Simulation summary

When the band of the O-H stretch of hydrogen-bonded OH bonded to Si (the higher in wavenumber of 2 such; one mode per cell) at the reacting site after the step Mg-O-H* + Hf(NMe2)4 → Mg-O-Hf(NMe2)3* + HNMe2 (earlier: MgCp2 binds at O-H and loses Cp as CpH, then H2O replaces the grafted group's Cp with OH, releasing CpH) on α-cristobalite SiO2(101) slab bearing 4.9 single silanols (≡Si-OH) per square nanometer of surface (1.6 nm² cell) is calculated with r²SCAN+rVV10 (remark: such values missed their lab check in r2SCAN+rVV10; the product may have lower forms), the harmonic vibrational wavenumber ν̃ is 3619 cm^-1 and the harmonic vibrational frequency upon H-to-D isotopic substitution is 2637 cm^-1.
We ran r²SCAN+rVV10 on a surface O atom (bonded to Hf, and to W of the adsorbate; 0.2 Å above the adsorbate-free surface's top heavy atom) beside reacted WCl6 (split into Cl5W (on Hf and O) and Cl (on Hf)) on hydroxylated (-111) surface of monoclinic HfO2 with 2.3 terminal and 2.3 bridging OH groups per nm² (coverage 0.76 per nm²) (remark: other products may be lower) and found that its internuclear distance of the oxygen-hafnium bond is 2.17 Å and its O–W bond length to the adsorbate is 1.76 Å.